Simulation summary

Crystal  Space group  Case  experiment  Functional  Result
ordered In0.5Al0.5N  No. 156  -  In0.5Al0.5N (alloy, wurtzite, P63mc): optical gap = 2.56 eV (film, sputtered on sapphire, degenerate n-type 10^20-10^21 cm-3, Burstein-Moss shifted)  PW91  computed band gap 1.0 eV
Li2AuSn  F-43m  -2.4% biaxial strain in the (111) plane  -  revTPSS  density of states within about 0.2 eV of the Fermi level 0.243 states/eV per atom; mean Fermi velocity 10.65 10⁵ m/s
ordered Sn0.75Ge0.25O2  No. 12  -  -  vdW-DF2  energy of formation -1.5 eV/atom
BT2 (BaTi2O5)  No. 5  biaxial ε∥ = -2.4%, (100) plane  -  PBE0  computed smallest direct gap 4.754 eV